Q: What does OFR2 give for W2IrRu (No. 65)?
A: The D(E) averaged from about 0.2 eV below to about 0.2 eV above E_F is 0.758 states/eV per atom and the ⟨v_F⟩ is 5.535 10⁵ m/s.

Q: What does DFT-PBEsol give for In2Ga2Sb3As (P3m1) (+3% biaxial strain in the (0001) plane, other dimensions held)?
A: The D(E) averaged from about 0.2 eV below to about 0.2 eV above E_F is 0.090 states/eV per atom, the strain-induced change in total energy is 17.67 meV atom⁻¹ and the direction-averaged in-plane stress σ_ip (positive for tension) is 2.929 GPa.